Calculated properties

crystal  space group  case  method  conduction band minimum below the vacuum level [eV]
CaInO2Cl  C2/m  (100) surface, 21.6 Å film  r2SCAN meta-GGA  4.05
CdZn₃S₃Se  Cm, No. 8  (010) face, 5.9-Å-thick slab  DFT (PBEsol)  3.70